Task: estimate the rev-vdW-DF2//r2SCAN+rVV10 result for the reaction HfCl4 → HfCl3* + Cl* at a full inhibitor layer of 1,3-diisopropylimidazol-2-ylidene (bound by IiPr → IiPr*; 1.3 per nm²) on clean Cu(111) (cell footprint 1.48 nm²) (remark: not checked against measurements; the top may be a constrained point on the way into the layer).
Answer: transition-state energy (relative to the separated reactants) -0.11 eV and shift of the transition-state energy by the inhibitor (inhibited less uninhibited surface, each at its best site) 0.52 eV

Q: What does optB88-vdW//r2SCAN+rVV10 give for the reaction [C6H5N]H* + Ru(acac)3 → [C6H5N]Ru(acac)2* + Hacac (Ru(acac)3 = tris(acetylacetonato)ruthenium) at a full inhibitor layer of aniline (bound by aniline → C6H6N* + ½ H2; 1.9 per nm²) on clean Ru(0001) (cell footprint 1.57 nm²) (remark: not checked against measurements; the top may be a constrained point on the way into the layer)?
A: The transition-state energy (relative to the separated reactants) is -0.46 eV and the activation barrier (from the adsorbed state) is 0.80 eV.

Q: What does optB88-vdW//r2SCAN+rVV10 give for bis(ethylcyclopentadienyl)ruthenium adsorbed on a full inhibitor layer of (dimethylamino)trimethylsilane (bound by SiMe3(NMe2) → SiMe3(NMe2)*; 0.9 per nm²) on amorphous Al2O3 with 7.2 F per nm² (1.11 nm² cell) (remark: not checked against measurements; crowded by its periodic images; one patch of a glass that a learned potential made; the slab has a lower form)?
A: The molecular adsorption energy (negative if bound) is -1.42 eV.

Q: What does transition-state theory on r2SCAN+rVV10 give for the reaction O-H* + Mo(MeCp)(CO)2(NO) → O-Mo(CO)2(NO)* + MeCpH (Mo(MeCp)(CO)2(NO) = dicarbonyl(methylcyclopentadienyl)(nitrosyl)molybdenum) at a full inhibitor layer of bis(dimethylamino)dimethylsilane (bound by SiMe2(NMe2)2 + H* → SiC4H12N* + C2H7N; 2.1 per nm²), less one molecule per cell, on a-SiO<sub>2</sub> with a surface OH coverage of 4.1 per nm² (A = 1.45 nm², P = 10 Pa) (remark: not checked against measurements; a higher saddle may lie on the way; an unconfirmed saddle; one patch of a glass that a learned potential made; the reference layer relaxed to a lower form; the slab has a lower form; with estimated vibrations)?
A: The Arrhenius activation energy of the reaction from the adsorbed state (250 °C) is 1.70 eV, the log10 of the prefactor of the reaction from the adsorbed state in s⁻¹ (250 °C) is 11.9, the log10 of the rate constant of the reaction from the adsorbed state in s⁻¹ (250 °C) is -4.5, the log10 of the reverse rate constant in s⁻¹ (250 °C) is 3.7 and the log10 of the reaction probability per collision (250 °C) is -16.0.

Task: estimate the optB88-vdW//r2SCAN+rVV10 result for the reaction Cl* + Hf(MeCp)2Me(OMe) → Me* + Hf(MeCp)2Cl(OMe) (Hf(MeCp)2Me(OMe) = methoxo(methyl)bis(methylcyclopentadienyl)hafnium) on chlorinated m-HfO<sub>2</sub>(-111) (2.3 terminal Cl/nm², 6.9 bridging Cl/nm²) (cell footprint 1.31 nm²) (remark: not checked against measurements; includes the strain of a crowded layer).
Answer: reaction energy (from the separated reactants to the adsorbed products) -0.72 eV, reaction energy (from the separated reactants to the separated products) 0.11 eV and desorption energy of the gaseous product 0.83 eV

Task: estimate the transition-state theory on r2SCAN+rVV10 result for the reaction Hf(NMe2)4 → C8H23HfN4* + H* (by C-H scission; Hf(NMe2)4 = tetrakis(dimethylamido)hafnium) at a full inhibitor layer of butanethiol (bound by BuSH → C4H9S* + ½ H2; 6.1 per nm²) on clean W(110) (A = 1.48 nm², P = 10 Pa) (remark: not checked against measurements; from a constrained structure, not a true saddle; with estimated vibrations).
Answer: Arrhenius activation energy of the reaction from the adsorbed state (250 °C) 6.94 eV, log10 of the prefactor of the reaction from the adsorbed state in s⁻¹ (250 °C) 8.5, log10 of the rate constant of the reaction from the adsorbed state in s⁻¹ (250 °C) -58.4 and log10 of the reaction probability per collision (250 °C) -73.9

Task: estimate the rev-vdW-DF2//r2SCAN+rVV10 result for Mo(CO)6 adsorbed on a full inhibitor layer of HCOOH (bound by HCOOH → CHO2* + ½ H2; 5.6 per nm²) on bare TiN(100) surface (cell footprint 1.78 nm²) (remark: not checked against measurements; its electronic state is in doubt).
Answer: molecular adsorption energy (negative if bound) -0.24 eV

Task: estimate the RPBE//r2SCAN+rVV10 result for the reaction Hf(MeCp)2Me(OMe) → Hf(MeCp)2(OMe)* + Me* (Hf(MeCp)2Me(OMe) = methoxo(methyl)bis(methylcyclopentadienyl)hafnium) on bare C54 TiSi<sub>2</sub>(001) surface (cell footprint 1.57 nm²) (remark: r2SCAN+rVV10 missed its lab check on barriers; the saddle may be that of another motion; the slab has a lower form).
Answer: transition-state energy (relative to the separated reactants) 1.10 eV

Task: estimate the rev-vdW-DF2//r2SCAN+rVV10 result for the reaction O-H* + Ru(tmm)(CO)3 → O-Ru(CO)3(tmm·H)* (Ru(tmm)(CO)3 = tricarbonyl(trimethylenemethane)ruthenium) at a full inhibitor layer of butanethiol (bound by BuSH + OH* → C4H9S* + H2O; 4.1 per nm²), less one molecule per cell, on amorphous MoO3 with 4.1 OH per nm² (a model of molybdenum's native oxide) (1.46 nm² cell) (remark: not checked against measurements; from a constrained structure, not a true saddle; one patch of a glass that a learned potential made).
Answer: transition-state energy (relative to the separated reactants) 1.14 eV, activation barrier (from the adsorbed state) 1.83 eV and shift of the transition-state energy by the inhibitor (inhibited less uninhibited surface, each at its best site) 0.95 eV